Calculated properties

Within PBE, Sc$_2$InN$_3$ in P$\bar{3}$m1 (at 3 gigapascals) is found to have a change in volume of -1.547 %. Within LDA, GaAl3Sb4 in P-4m2 (at 4 GPa) is found to have a change in volume of -5.999 %. Sb4Al2P3As3 in P3m1 (at 2 GPa) was studied in PBE+D3(BJ), where its change in volume equals -6.819 %. Within PBEsol, ordered AlIn$_{0.5}$Ga$_{0.5}$O$_3$ in R3 (at 6 gigapascals) is found to have a change in volume of -2.673 %. HfZrSnS$_6$ in P3m1 (at 2 gigapascals) was studied in PBE, where its change in volume equals -2.670 %. Ba3SrH6N2Se12 in P-6 (at 4 GPa) was studied in r²SCAN, where its change in volume equals -11.07 %. Ti2Si3C5 in P3m1 (at 10 GPa) was studied in PBEsol, where its change in volume equals -4.536 %. Sr$_2$CaTi$_3$O$_9$ in P4/mmm (at 6 gigapascals) was studied in PBEsol, where its change in volume equals -2.967 %. Within PBE, Zr$_2$Ge$_2$TeO in P4mm (at 10 gigapascals) is found to have a change in volume of -7.942 %. Within PBE, BaAl$_2$SnO$_6$ in R32 (at 1.5 gigapascals) is found to have a change in volume of -1.069 %. paraelectric LiNbO$_3$ (at 8 gigapascals) was studied in PBEsol, where its change in volume equals -4.551 %. ordered Ge$_{0.5}$Si$_{0.5}$O$_2$ in P321 (at 6 gigapascals) was studied in r²SCAN, where its change in volume equals -10.87 %.